formula; space group; case; theory; remark; result
α-cristobalite SiO2(101) with 4.9 Si-CH3 per nm²; -; "band of the Si-C stretch of CH3 bonded to Si (mixed with the motion of the slab's own bonds; 8 modes per cell), lateral cell size 1.6 nm²"; DFT (PBEsol); "not checked against measurements; less sure, as it couples to atoms that were held; rough, from few k-points"; in-plane IR intensity per cell (x + y) 450 km/mol
amorphous In-Ga-Zn oxide (In:Ga:Zn = 3:1:2); -; In atom (bonded to 6 O at 2.11 to 2.47 Å), defect-free, quenched sample 4; r2SCAN meta-GGA; "such values missed their lab check, which had only other elements; a learned potential made the glass"; "¹¹⁵In quadrupole coupling C_Q (eQV_zz/h) 174 MHz; EFG tensor asymmetry 0.65"
monoclinic HfO₂; P2₁/c, monoclinic; Be at the Hf position (Be_Hf), spin magnetic moments of 0 and 1 μB in charge states 0 and -1, respectively, metastable in charge state 0; HISS; "it has rearranged away from the named sites; the same atoms are lower as another defect; one charge is never the lowest (negative U); this method missed its lab check"; "(0/−) thermodynamic transition level above the valence band edge 1.62 eV; (0/−) thermodynamic transition level below the conduction band edge 4.95 eV"
low-density a-InGaZnO₄ (ρ = 4.75 g/cm³); -; "O atom (bonded to 2 In and 1 Ga; to 2 In, 1 Ga and 1 Zn without the defect; 2.93 Å from the defect) at an O vacancy (charge +2; the missing O was bonded to 2 In, 1 Ga and 1 Zn; nearest metals Ga at 2.1 Å, In at 2.2 Å, In at 2.7 Å, Zn at 2.9 Å and Ga at 3.1 Å)"; HSE06 on r2SCAN geometries; "such values missed their lab check; a learned potential made the glass; includes a lasting rearrangement of the glass"; oxygen-17 quadrupolar coupling C_Q 4.41 MHz